{"formula": "tetragonal Cd3N6W2", "sg": "I4/mmm", "xc": "PET-MAD-S 1.6 (machine-learned potential)", "remark": "without LO-TO splitting", "highest Γ-point phonon frequency [cm^-1]": 1018}
{"formula": "InCrGaF6", "sg": "C2", "xc": "PBEsol", "remark": "without LO-TO splitting", "highest Γ-point phonon frequency [cm^-1]": 499}
{"formula": "Mn2GeSn", "sg": "P4/mmm", "xc": "PBEsol", "remark": "not the ground state; without LO-TO splitting", "highest Γ-point phonon frequency [cm^-1]": 216}
{"formula": "PbMnWO6", "sg": "P312", "xc": "PBEsol", "remark": "without LO-TO splitting", "highest Γ-point phonon frequency [cm^-1]": 772}
{"formula": "YPt3Ge", "sg": "P4mm", "xc": "rev-vdW-DF2", "remark": "without LO-TO splitting", "highest Γ-point phonon frequency [cm^-1]": 292}
{"formula": "rhombohedral AuBa2FO2", "sg": "R-3m", "xc": "PBEsol", "remark": "without LO-TO splitting", "highest Γ-point phonon frequency [cm^-1]": 593}
{"formula": "monoclinic PdSc2Si2", "sg": "C2/m", "xc": "HSE06", "remark": "without LO-TO splitting", "highest Γ-point phonon frequency [cm^-1]": 435}
{"formula": "rhombohedral LiNi4Sb2", "sg": "R-3m", "xc": "MACE-MPA-0 (machine-learned potential)", "remark": "without LO-TO splitting", "highest Γ-point phonon frequency [cm^-1]": 246}
{"formula": "trigonal ordered Zr0.5Ti1.5BiP", "sg": "P3m1", "xc": "LDA", "remark": "without LO-TO splitting", "highest Γ-point phonon frequency [cm^-1]": 420}
{"formula": "monoclinic Ca2LaNbO6", "sg": "C2/m", "xc": "SevenNet-0 (machine-learned potential)", "remark": "without LO-TO splitting", "highest Γ-point phonon frequency [cm^-1]": 709}
{"formula": "tetragonal AuFPbTe", "sg": "P4/nmm", "xc": "r2SCAN", "remark": "without LO-TO splitting", "highest Γ-point phonon frequency [cm^-1]": 218}
{"formula": "LaGa2Si2", "sg": "P-3m1", "xc": "SevenNet-0 (machine-learned potential)", "remark": "without LO-TO splitting", "highest Γ-point phonon frequency [cm^-1]": 285}
{"formula": "Bi4P3Se", "sg": "Pm", "xc": "r2SCAN", "remark": "without LO-TO splitting", "highest Γ-point phonon frequency [cm^-1]": 265}
{"formula": "BaCuO2", "sg": "Cmmm", "xc": "PBEsol", "remark": "without LO-TO splitting", "highest Γ-point phonon frequency [cm^-1]": 521}
{"formula": "hexagonal Co7Mn", "sg": "P-6m2", "xc": "r2SCAN", "remark": "doubtful; without LO-TO splitting", "highest Γ-point phonon frequency [cm^-1]": 302}
{"formula": "orthorhombic ordered Sn0.4Ge0.6Se0.4Te0.6", "sg": "Imm2", "xc": "PET-OMat-S (machine-learned potential)", "remark": "without LO-TO splitting", "highest Γ-point phonon frequency [cm^-1]": 173}